Calculated properties

Q: What does r2SCAN+rVV10//rev-vdW-DF2 give for the loss of one H atom from adsorbed CH₃OH to the Mo(110) surface, leaving CH₃O* and H*, at a N(CH₃)₂ precoverage of 4.5 per nm² (1.12 nm² cell) (remark: the same calculation in rev-vdW-DF2 missed its lab check on clean surfaces' barriers; the layer rearranges into a higher form than its reference, and a lower one may exist; any barrier to entering the layer is left out)?
A: The energy of the transition state relative to the gas-phase reactant is -0.16 eV.

Task: estimate the rev-vdW-DF2 result for the reaction Ru(PhEt)(chd)* → Ru(PhEt)* + chd* on Ru(10-15) precovered with 1.2 PhEt per nm² (1.69 nm² cell, PhEt: ethylbenzene, chd: 1,3-cyclohexadiene) (remark: this method missed its lab check on clean surfaces' barriers; close to its periodic image, so may depend on the cell's size).
Answer: energy of the transition state relative to the gas-phase reactant -4.84 eV and energy of the transition state less that on the clean surface, both relative to the gas 0.17 eV